Simulation summary

Formula & Space group & System & Functional & Result \\
\hline
Ir & Fm$\bar{3}$m & Co solute atom at the (111) surface, Co dopant occupying a step-edge Ir lattice site, one dopant per 8.1 Å step length, non-reconstructed (332) vicinal slab, 12.5 Å terraces, close-packed B-step with a triangular microfacet & RPBE on rescaled PBEsol geometries & Co magnetic moment 1.8 Bohr magnetons \\
ZrC & Fm$\bar{3}$m & vacancy-assisted cobalt migration, replacing carbon, with a carbon-site vacancy as its partner & DFT-r2SCAN & local magnetic moment on Co in the most stable configuration 1.37 Bohr magnetons; defect relaxation volume in the ground state 11.1 Å3; closest Co-Zr contact in the lowest-energy structure 2.45 angstrom \\